DFT results

Fe$_{3}$Ti–a-Al$_{2}$O$_{3}$ interface by r²SCAN with HSE06 band edges (remark: a learned potential made the glass; doubtful) => hole injection barrier 4.256 eV
junction between InAs and AlAsSb (Sb fraction 0.6875) grown on AlAs$_{0.3125}$Sb$_{0.6875}$(110) by HSE06 + spin-orbit coupling => E$_{c}$(second layer) - E$_{c}$(first layer) 1.168 eV, E$_{v}$(first layer) - E$_{v}$(second layer) -0.015 eV, theoretical band gap of the first layer 0.348 eV, theoretical band gap of the second layer 1.502 eV
film of RuAl(110) on Mo$_{2}$N(001) by r²SCAN+rVV10 (remark: this method failed its lab check) => ideal work of separation (W$_{sep}$) 3.78 J/m^2, W$_{adh}$ (upper limit 2 × metal surface energy) 3.78 J/m^2, contact angle 67 °
ReSi contact to Si(001), with Zr segregation by DFT-r2SCAN => specific interface energy γ$_{i}$ 1.07 J/m^2
In on amorphous Al2O3 by r²SCAN with HSE06 band edges (remark: a learned potential made the glass; doubtful) => hole injection barrier 4.498 eV
AlAs/InP on In0.8125Al0.1875P(001) by HSE06 + spin-orbit coupling => E$_{c}$(second layer) - E$_{c}$(first layer) -0.312 eV, E$_{v}$(first layer) - E$_{v}$(second layer) -0.049 eV, theoretical band gap of the first layer 1.766 eV, theoretical band gap of the second layer 1.405 eV
boron replacing germanium at the interface between NiGe(010) and Ge(001), 1.55×10¹⁴ cm⁻² by DFT-HSE06 (remark: an idealized interface; the same calculation in r2SCAN failed its lab check) => substitutional impurity energy in the bulk of the germanium, referenced to the principal interfacial site 0.84 eV, E(Ge site, 3rd atomic layer of Ge) − E(main interface site) 0.56 eV, energy on the Ge site in the first atomic layer of NiGe relative to the main interface site 0.00 eV, E$_{rel}$ (Ge site, NiGe interior, main interface site = 0) 0.95 eV
LaSe(100) [Fm$\bar{3}$m]/CdSnAs$_{2}$(100) [I$\bar{4}$2d] interface by r²SCAN+rVV10 with HSE06 band edges (remark: this method failed a lab check: a barrier's change between two metals on one substrate) => electron injection barrier -0.55 eV, hole injection barrier 0.74 eV
NbC contact to H-terminated diamond(001) by DFT-r2SCAN => specific interface energy γ$_{i}$ 1.58 J/m^2
La$_{2}$SiO$_{5}$(010) [P2$_{1}$/c]/BP(110) [F$\bar{4}$3m] by r²SCAN+rVV10 with HSE06 band edges => E$_{v}$(film) - E$_{v}$(substrate) -2.29 eV, E$_{c}$(film) - E$_{c}$(substrate) 2.00 eV
film of TiAl(101) on MgF$_{2}$(110) by r²SCAN+rVV10 with HSE06 band edges => electron injection barrier 2.43 eV
ZrSi$_{2}$ contact to BAs(001) by DFT-r2SCAN => specific interface energy γ$_{i}$ 0.74 J/m^2